First-principles data

amorphous 1:2:1 indium-gallium-zinc oxide, defect-free by HSE06 on r2SCAN geometries (remark: such values missed their lab check; a learned potential made the glass) => average magnitude of the ¹⁷O quadrupole coupling constant C_Q (mean of 8 melt-quenched structures) 4.29 MHz, mean absolute C_Q(¹⁷O), min. of 8 quenched samples 4.10 MHz, site-averaged absolute NQCC (C_Q) of O-17, maximum among 8 quenched structures 4.52 MHz, 1σ scatter of the mean quadrupole coupling constant magnitude C_Q of ¹⁷O over 8 quenched samples 0.16 MHz, average absolute ⁶⁷Zn quadrupole coupling constant C_Q over 8 quenched models 23.2 MHz, lowest average absolute ⁶⁷Zn quadrupole coupling constant C_Q of 8 quenched models 18.4 MHz